Simulation summary

Q: What does HSE06 (partly with r2SCAN force constants) + T-matrix and Boltzmann transport give for B replacing O in rock-salt MgO (q = +3, B relaxed off-site to a vacancy–interstitial-like geometry, no electron–phonon scattering, defect density 1e20 cm⁻³) (remark: the same calculation in r2SCAN missed its lab check on dopants that give free carriers; the defect's scattering is probably a little low)?
A: The lattice contribution to thermal conductivity at 300 K including boundary scattering with Lb = 20 nm is 14.1 W/mK, the lattice contribution to thermal conductivity at 300 K including boundary scattering with Lb = 100 nm is 20.5 W/mK and the lattice contribution to thermal conductivity at 300 K including boundary scattering with Lb = 1000 nm is 27.4 W/mK.

Task: estimate the r2SCAN+rVV10 result for a full inhibitor layer of phenol (bound by phenol + OH* → C6H5O* + H2O) on a-SiO₂ with a surface OH coverage of 4.1 per nm² (in-plane cell area 1.45 nm², areal density of 4.1 molecules/nm²) (remark: one patch of a glass that a learned potential made; the slab has a lower form; this layer may not form).
Answer: average O-Si bond length to the surface 1.62 Å, Bader charge of the largest adsorbed moiety of a molecule, averaged over the molecules -0.83 e and inhibitor-induced change in the dipole moment of the cell, relative to the uninhibited surface, positive if its positive end points away from the surface 0.44 e Å